{"formula": "La3YPo4", "sg": "Pm-3m", "xc": "r²SCAN", "remark": "doubtful: the cell and its end members may not have kept one structure", "E_mix (ref. LaPo and YPo, both Fm-3m) [meV per atom]": 19.90}